Calculations on the gas-phase reaction RuBr3 + SiH4 → RuHBr2 + SiH3Br with CCSD(T)//PBE0-D3(BJ) (remark: not checked against measurements; the program warned about an electronic state; oxidative addition wasn't searched) yield an activation enthalpy at 298 K (one step, from separated reactants) of 0.1 kJ/mol.
With r2SCAN-D4//ωB97X-D3(BJ), we obtain for the gas-phase abstraction Co(tmeda)Cl2 + NH2 → Co(CH3N(CH3)CH2CHN(CH3)CH3)Cl2 + NH3 (tmeda: tetramethylethylenediamine) (remark: the same calculation in ωB97M-V missed its lab check on activation energies; spin-contaminated) an activation enthalpy at 298 K (from separated reactants, triplet path) of -40.6 kJ/mol.
Calculations on the gas-phase protolysis SiH2Cl2 + PH3 → PH2SiHCl2 + H2 with PW6B95-D3(BJ)//ωB97X-D3(BJ) (remark: the same calculation in ωB97M-V missed its lab check on activation energies) yield an activation enthalpy at 298 K (from separated reactants, singlet path) of 216.1 kJ/mol.
Calculations on the gas-phase abstraction Ti(N(CH3)2)2Cl2 + NH2 → Ti(CH3NCH2)(N(CH3)2)Cl2 + NH3 with r2SCAN-D4//ωB97X-D3(BJ) (remark: the same calculation in ωB97M-V missed its lab check on activation energies) yield an activation enthalpy at 298 K (from separated reactants, doublet path) of -17.4 kJ/mol.
Calculations on the bimolecular gas-phase exchange Si(CH3)(OCH3)3 + Al(CH3)3 → Si(CH3)2(OCH3)2 + Al(CH3O)(CH3)2 with ωB97M-V//ωB97X-D3(BJ) (remark: not checked against measurements) yield an activation enthalpy at 298 K (from separated reactants, singlet path) of 24.7 kJ/mol.
With ωB97M-V//ωB97X-D3(BJ), we obtain for the bimolecular gas-phase exchange WO(C2H5)F3 + Zn(C2H5)2 → WO(C2H5)2F2 + Zn(C2H5)F (remark: not checked against measurements; the saddle lies below the separated products) an activation enthalpy at 298 K (from separated reactants, singlet path) of -5.0 kJ/mol.
Calculations on the gas-phase reaction MoO2BrI + HI → MoO2I2 + HBr with r2SCAN-D4//ωB97X-D3(BJ) (remark: the same calculation in ωB97M-V missed its lab check on activation energies) yield an activation enthalpy at 298 K (from separated reactants, singlet path) of 44.5 kJ/mol.
Calculations on the insertion SiBr4(g) + SiF2(g) → SiBr3SiBrF2(g) with r2SCAN-D4//ωB97X-D3(BJ) (remark: the same calculation in ωB97M-V missed its lab check on activation energies) yield an activation enthalpy at 298 K (from separated reactants, singlet path) of 37.9 kJ/mol.
With ωB97M-V//ωB97X-D3(BJ), we obtain for the gas-phase ligand exchange Ti(N(CH3)2)3Cp + AlCl3 → Ti(N(CH3)2)3Cl + AlCpCl2 (remark: not checked against measurements; a lower saddle may exist; a far lower saddle may exist) an activation enthalpy at 298 K (from separated reactants, singlet path) of 4.3 kJ/mol.
With ωB97M-V//ωB97X-D3(BJ), we obtain for the gas-phase reaction GeH2(NH2)2 + NH3 → GeH(NH2)3 + H2 (remark: this method missed its lab check on activation energies) an activation enthalpy at 298 K (from separated reactants, singlet path) of 158.0 kJ/mol.
Calculations on the gas-phase abstraction Pt(CH3)2(CO)2 + Cl → Pt(CH2)(CH3)(CO)2 + HCl with ωB97M-V//ωB97X-D3(BJ) (remark: this method missed its lab check on activation energies; the saddle lies below the separated products) yield an activation enthalpy at 298 K (from separated reactants, doublet path) of -29.4 kJ/mol.
Calculations on the gas-phase silylation MoOF4 + Si2Cl6 → MoO(SiCl3)F3 + SiCl3F with PBE0-D3(BJ)//ωB97X-D3(BJ) (remark: not checked against measurements) yield an activation enthalpy at 298 K (from separated reactants, singlet path) of 146.4 kJ/mol.
Calculations on the gas-phase reaction SiF2(NH2)2 + NH3 → SiF(NH2)3 + HF with CCSD(T)//ωB97X-D3(BJ) (remark: the same calculation in ωB97M-V missed its lab check on activation energies; the saddle lies below the separated products) yield an activation enthalpy at 298 K (from separated reactants, singlet path) of 89.5 kJ/mol.
With ωB97M-V//ωB97X-D3(BJ), we obtain for the gas-phase ligand exchange Ir(hfac)(CO)2 + Al(CH3)3 → Ir(CH3)(CO)2 + Al(hfac)(CH3)2 (hfac: hexafluoroacetylacetonate) (remark: not checked against measurements) an activation enthalpy at 298 K (from separated reactants, singlet path) of 2.1 kJ/mol.
With r2SCAN-D4//ωB97X-D3(BJ), we obtain for the gas-phase reaction WO2Cl2 + HBr → WO2BrCl + HCl (remark: the same calculation in ωB97M-V missed its lab check on activation energies) an activation enthalpy at 298 K (from separated reactants, singlet path) of 37.2 kJ/mol.
With ωB97M-V//ωB97X-D3(BJ), we obtain for the gas-phase abstraction Ru(MeCp)2 + OH → Ru(cyclo[C(CH2)CHCHCHCH])(MeCp) + H2O (remark: this method missed its lab check on activation energies) an activation enthalpy at 298 K (from separated reactants, doublet path) of -10.9 kJ/mol.